DFT results

Q: What does r²SCAN give for the (101) surface of Ba3In2O6 (space group I4/mmm) (ending in InO over O, from the bulk band edges)?
A: The electron affinity (EA) is 3.08 eV.

Task: estimate the r2SCAN+rVV10 result for the (10-14) surface of Ba2NCl (space group R-3m) (ending in Ba over NCl, from the bulk band edges).
Answer: electron affinity (EA) 1.25 eV

Task: estimate the r²SCAN result for the (100) surface plane of tetragonal Zr3Pd4Bi2Sb2 (space group #121) (terminated by 2 Pd over Zr3Bi2Sb2, from the bulk band edges).
Answer: electron affinity (EA) 3.63 eV

Q: What does r2SCAN+rVV10 give for the (013) surface plane of orthorhombic In2SiF6 (space group #69) (terminated by In over F, F and SiF2, from the bulk band edges)?
A: The electron affinity (EA) is 3.13 eV.

Q: What does r²SCAN give for the (110) surface of Zn2Ge3O8 (space group C2/m) (ending in O over O and Zn, from the bulk band edges)?
A: The electron affinity (EA) is 4.83 eV.

Task: estimate the HSE result for the (01-12) surface plane of trigonal Ba2LaFe3O9 (space group #164) (terminated by half a plane of O over BaFeO, from the bulk band edges).
Answer: electron affinity (EA) 4.99 eV

Q: What does r2SCAN+rVV10 give for the (10-10) surface plane of hexagonal lanthanum bromide (space group #176) (terminated by Br over Br and La, from the bulk band edges)?
A: The electron affinity (EA) is 3.84 eV.

Q: What does HSE give for the (201) surface plane of tetragonal TlEuMo2O8 (space group #126) (terminated by O (out of Mo2O2) over Tl (out of TlEu), O, half a plane of Mo2O2, O, O, Eu (out of TlEu), O, O, O, Mo2O (out of Mo2O2) and O, from the bulk band edges)?
A: The electron affinity (EA) is 5.34 eV.

Task: estimate the r²SCAN result for the (010) surface plane of orthorhombic ordered Mg0.5Zn0.5S (space group #33) (terminated by MgZnS2 over MgZnS2, pattern: 2 of 2 that end so, from the bulk band edges).
Answer: electron affinity (EA) 3.05 eV

Task: estimate the r2SCAN+rVV10 result for the (110) surface plane of cubic PbTe2 (space group #205) (terminated by Te over Pb (out of Pb2Te2) and Te, from the bulk band edges).
Answer: electron affinity (EA) 3.90 eV

Task: estimate the r²SCAN result for the (100) surface plane of cation-ordered rock-salt lithium orthoniobate (terminated by Li3O3 over NbO, from the bulk band edges).
Answer: electron affinity (EA) 2.10 eV

Task: estimate the HSE result for the (20-1) surface plane of monoclinic AgCuIn2Te2Se2 (space group #5) (terminated by Se over AgIn, from the bulk band edges).
Answer: electron affinity (EA) 4.71 eV

Task: estimate the HSE result for the (100) surface plane of orthorhombic ruthenium sesquisilicide (terminated by Si over Si and Ru, from the bulk band edges).
Answer: electron affinity (EA) 4.11 eV

Task: estimate the r2SCAN+U result for the (10-10) surface plane of hexagonal Ba3Cr2WO9 (space group #194) (terminated by 2 O over Ba2Cr2O2, from the bulk band edges).
Answer: electron affinity (EA) 2.06 eV

Task: estimate the HSE result for the (10-4) surface plane of monoclinic KGdGeS4 (space group #4) (terminated by K (out of K2Gd2) over S, half a plane of K2Gd2, Ge, 3 S, S, 3 S, Ge, KGd2 (out of K2Gd2) and Ge, from the bulk band edges).
Answer: electron affinity (EA) 1.18 eV

Q: What does HSE give for the (110) surface plane of stannite copper manganese tin selenide (terminated by MnSnSe2 over Cu2Se2, from the bulk band edges)?
A: The electron affinity (EA) is 4.63 eV.

Q: What does HSE give for the (11-20) surface plane of rhombohedral Ca4CoO6 (space group #167) (terminated by 2 Ca over 2 O, from the bulk band edges)?
A: The electron affinity (EA) is 2.03 eV.

Task: estimate the HSE result for the (10-1) surface plane of monoclinic Sb2AsS2 (space group #12) (terminated by S over Sb, from the bulk band edges).
Answer: electron affinity (EA) 4.59 eV

Q: What does r²SCAN give for the (010) surface plane of triclinic CsKMo3O10 (space group #2) (terminated by K over O, from the bulk band edges)?
A: The electron affinity (EA) is 2.73 eV.

Task: estimate the HSE result for the (110) surface plane of orthorhombic ordered GeTe0.25Se0.75 (space group #31) (terminated by GeSe over Ge, from the bulk band edges).
Answer: electron affinity (EA) 3.86 eV

Task: estimate the HSE result for the (131) surface plane of orthorhombic BaMnO2Se (space group #63) (terminated by MnO over O, from the bulk band edges).
Answer: electron affinity (EA) 4.14 eV

Task: estimate the HSE result for the (10-12) surface plane of trigonal Sr3Te2Se (space group #164) (terminated by Sr3Te2Se over Sr3Te2Se, from the bulk band edges).
Answer: electron affinity (EA) 2.35 eV

Q: What does r2SCAN+U give for the (001) surface of Mg2VO4 (space group I41/amd) (ending in half a plane of Mg2O4 over V and Mg2O4, from the bulk band edges)?
A: The electron affinity (EA) is 4.10 eV.

Q: What does r²SCAN give for the (001) surface plane of triclinic zinc orthoborate (space group #2) (terminated by O over ZnB, from the bulk band edges)?
A: The electron affinity (EA) is 3.80 eV.